the reaction C2H5* → CH3* + CH2* on Ru(10-11); rev-vdW-DF2 (remark: not checked against measurements); reaction energy for separately adsorbed reactants and products -0.52 eV
conversion of adsorbed MoO2(CH3)Br and adsorbed hydrogen into adsorbed MoO2Br and adsorbed CH4 on Mo(321); RPBE//rev-vdW-DF2 (remark: this method puts whole depositions too far uphill); reaction energy for separately adsorbed reactants and products -0.07 eV